Computed values

Formula  Symmetry  Functional  Elastic Debye temperature [K]
WRu$_{2}$Co  P4/mmm  DFT-r2SCAN  487.9